IrRu (space group P6̄m2) was studied in PBEsol, where its formation energy equals -0.03 eV per atom.
InCuSiO₄ (space group I2₁2₁2₁) was studied in r²SCAN, where its formation energy equals -1.90 eV per atom.
Within PBE+D3(BJ), InLiPBr (space group R3m) is found to have a formation energy of -0.74 eV per atom.
Within r2SCAN+rVV10, In2Ga3P5 (space group R3m) (remark: doubtful: it includes the strain energy of another functional's geometry) is found to have a formation energy of -0.41 eV per atom.
Within r²SCAN, GeSiS2Se2 (space group C2) (C2 order with 50% unlike pairs) is found to have a formation energy of -0.49 eV per atom.
4H-carborundum (started as P63mc (form 1)) was studied in r²SCAN (remark: doubtful: it includes the strain energy of another functional's geometry), where its formation energy equals -0.36 eV per atom. In experiments on it, the formation enthalpy is -66.6 kJ/mol (4H).
GaAl6As6Sb (space group R3m) was studied in PBE, where its formation energy equals -0.41 eV per atom.
AlGaIn₂Se₆ (space group R3) was studied in PBEsol (remark: doubtful: it includes the strain energy of another functional's geometry), where its formation energy equals -0.52 eV per atom.
Within PBEsol, AuZnH2 (space group P4/mmm) is found to have a formation energy of 0.54 eV per atom.
Sc₂BeP₂S (space group P6̄m2) was studied in PBE, where its formation energy equals -0.94 eV per atom.
Within SCAN, TiHfSr₂O₆ (space group Pmm2) (remark: doubtful: it includes the strain energy of another functional's geometry) is found to have a formation energy of -3.63 eV per atom.
GaAlB₂As₄ (space group P4̄2m) was studied in WC, where its formation energy equals 0.00 eV per atom.
Within LDA, SnCdO₂ (space group P4/nmm) is found to have a formation energy of -1.02 eV per atom.
Within r²SCAN, Sn₂CaBaO₆ (space group P4/mmm) is found to have a formation energy of -2.43 eV per atom.
Within SevenNet-l3i5 (machine-learned potential), InScMgC (space group P6̄m2) is found to have a formation energy of -0.17 eV per atom.
ordered Sn₀.₅Ge₀.₅Se₂ (space group Cmmm) was studied in PBE, where its formation energy equals -0.02 eV per atom.